Simulation summary

Compound, System, Functional, Remark, Result
bare monoclinic HfO2(-111), "C atom (bonded to H, 2 C and Mg; one of 3 alike) of intact adsorbed MgCp2, coverage 0.76 per nm²", PBEsol ΔSCF on r2SCAN+rVV10 geometries, "not checked against measurements; partly dissociated, with a bond stretched by over 18%", "ΔBE(C 1s) vs. C bonded to H, 2 C and Mg in MgCp2(g) -0.71 eV"
"trimethylsilylated α-cristobalite SiO2(101) (2.4 OSiMe3/nm², 2.4 OH/nm²)", "C atom (in a molecule with no bond to the surface; bonded to 3 H and C; one of 2 alike) of intact adsorbed ZnEt2, adsorbed at a surface density of 0.61 × 10¹⁴ per cm²", r2SCAN ΔSCF on r2SCAN+rVV10 geometries, not checked against measurements; one of several forms of this termination, "C 1s chemical shift with respect to C bonded to 3 H and C in diethylzinc vapor -1.38 eV; initial-state part of the C 1s shift (relative to C bonded to 3 H and C in gaseous ZnEt2) -0.34 eV; C 1s CLS, final-state part, vs. C bonded to 3 H and C in ZnEt2(g) -1.04 eV"